DFT results

bare monoclinic HfO2(-111), C atom (bonded to 2 O, and to O and Hf of the surface) of intact adsorbed CO2, coverage 0.76 per nm²
functional: HSE06 ΔSCF on r²SCAN+rVV10 geometries
remark: its lab check passed, but had no case like this; less sure, as electrons probably drifted into a level that the hole pulls down
E_B(C 1s) (adsorbate-free surface E_vac = 0, calibrated to one experimental line): 295.11 eV

monoclinic IGZO (InGaZnO4) (P2/m, monoclinic), Ti-for-Ga substitution, Ga and Zn ordered in rows, charge +1, atom: O with 1 Ti at 1.81 Å and 2 Zn at 2.00 Å, 1.8 Å from the defect
functional: r2SCAN
net Bader charge on O in the ground state: -1.22 e
shift in the QTAIM atomic charge of O from its value in the defect-free crystal: 0.08 e

Si dangling bond (three O back bonds) near the SiO2/Si(001) interface (model 3), 3.6 Å into the amorphous SiO2 from interface 2, total charge 0, reaction: Si-H + H′2 → Si-H′ + HH′
functional: r2SCAN
remark: one path at one site in one model; the same calculation in HSE06 missed its lab check
forward reaction barrier: 2.34 eV
E_TS − E_FS: 2.63 eV
reaction energy (negative = exothermic): -0.29 eV

amorphous SiO2 bearing 4.1 OH groups per square nanometer, C atom (bonded to 3 H and Al; one of 2 alike) of intact adsorbed AlMe2(OiPr), θ = 0.69 nm⁻²
functional: PBEsol ΔSCF on r²SCAN+rVV10 geometries
remark: not checked against measurements; one small patch, and a learned potential made the glass; the surface is metastable, as it has a lower form; at best metastable, as a reacted form is lower
ΔBE(C 1s) vs. C bonded to 3 H and Al in AlMe2(OiPr)(g): -0.69 eV

a 2-atom Ni cluster on Si(111), with one CH3 on each top Si atom, lowest form found, unreacted with the surface
functional: PBEsol
remark: the same calculation in r2SCAN+rVV10 missed its lab check; an atom lies within the surface; may include a change of the surface itself; includes the cost of raising sunken adatoms to the surface
binding energy per atom relative to isolated adatoms (positive = bound): -0.71 eV
E_detach (one atom to an isolated adatom): -1.41 eV

a-SiBCN (8 at.% H, Si28B24N54C8H10 supercell), reaction Si-C + NH3 → Si-NH2 + H-C of one molecule with one Si-C bond, at one 1.77 Å bond picked for a low transition state and for a low product, with the attacked Si bonded to 2 N and 1 C, and the leaving C to 1 B and 2 Si at angles of 110° and 117° to the bond
functional: r²SCAN on r²SCAN+rVV10 geometries
remark: the same calculation in r2SCAN+rVV10 missed its lab check on reaction energies; the glass is a bond-switching model; other bonds change too; this glass's gap and easiest reactions may be those of defects; the attacked bond doesn't fully break
net reaction energy E_rxn (reference: molecule in vacuum and empty glass matrix, negative values favorable): -2.28 eV

O on Te's site beside a vacancy of Te across the layer in free-standing monolayer 2H-MoTe2
functional: r²SCAN+rVV10+SOC
remark: such values missed their lab check
trap level E_t − E_v (0/1−): 0.96 eV
trap depth E_c − E_t (0/1−): 0.08 eV
CTL (0/-1) w.r.t. vacuum: -3.99 eV

Ru(0001) with one fcc-bound H atom per top-layer Ru atom, surface Ru atom (bonded to 2 H and 9 Ru; level with the adsorbate-free surface's top heavy atom; one of 3 alike) beside reacted Ti(NMe2)4 (turned into C8H25N4Ti (with H from the slab, with no bond to the surface)), θ = 0.99 nm⁻²
functional: r²SCAN+rVV10
remark: other products may be lower
min. Ru-H bond distance: 1.87 Å
maximum Ru–H bond length: 1.88 Å
d_min(Ru–Ru): 2.59 Å
upper end of the Ru–Ru bond-length range: 2.72 Å

Y/Nb co-substituted Pca2₁ ZrO2 (Y on 6.25% of cation sites, Nb on 6.25% of cation sites), epitaxially strained to the (001) plane of the polar phase at -2% biaxial strain, in its own lowest-energy orientation, single Zr28Y2Nb2O64 SQS
functional: PBEsol
remark: not checked against measurements
energy referenced to the polar Pca21 film: -21.5 meV per formula unit

O vacancy with added H near the interface of orthorhombic Hf0.5Zr0.5O2(100) on amorphous SiO2, within orthorhombic-phase Hf0.5Zr0.5O2 at a distance of 0.3 Å from interface 1
functional: r2SCAN
remark: one site in one model; the passivant doesn't stay bonded at the defect; includes a wider rearrangement of the stack; its depth differs with its charge; the same calculation in HSE06 missed its lab check
E(+3/+1) − E_v, orthorhombic Hf0.5Zr0.5O2: 2.70 eV

reaction cyclo[C(CH3)(O)CHCHCHCH]* → (MeCp)* + O* on Ir(111)
functional: rev-vdW-DF2
remark: not checked against measurements
reaction energy at infinite separation of the adsorbed species: -0.41 eV

the reaction CH2C(CH)O* + O* → CH2C(C)O* + OH* on Pt(111)
functional: rev-vdW-DF2
remark: this method missed its lab check
E_a relative to separately adsorbed reactants: 1.42 eV